First-principles data

Formula; System; Theory; Remark; Mean cation-only coordination number of N; ⟨d_bond⟩ of N [Å]; Mean Bader charge q_B of nitrogen [e]; Nearest-neighbor N–N distance [Å]; Closest N-to-O-vacancy distance [Å]; avg. bond-vector change (far from dopants) [Å]
freestanding (010)-oriented ZrO2 thin film 6 cation layers thick, cut from the ferroelectric orthorhombic Pca2_1 phase; polar axis c, 2×1 cell, bare, doped with 2 N for O and 1 O vacancy per 54 Å² cell, dopants in the middle layers; r²SCAN+rVV10; not checked against measurements; 4; 2.145; -1.65; 3.56; 3.94; 0.10